According to mTASK, the Sb(As) defect (site 3 of 3) in tetragonal Sr₂PdNi₃As₄ (P4̄m2) (25% Sb doping) has an electronic DOS in a window of about ±0.4 eV centered on the Fermi energy of 0.527 states/eV per atom.
According to PBEsol, the neutral Va(Se) defect (next to 1 Ag and 3 Mo) in Chevrel-phase Mo₆AgSe₈ (30 atoms per supercell) has an electronic DOS in a window of about ±0.4 eV centered on the Fermi energy of 0.624 states/eV per atom.